| Formula | Symmetry | System | Functional | Calculated band gap [eV] |
|---|---|---|---|---|
| SrSbO2Cl | P21/m | (010) surface, 6.2 Å film | r2SCAN | 3.80 |
| BiSc2S | No. 166 | - | HSE06 | 0.00 |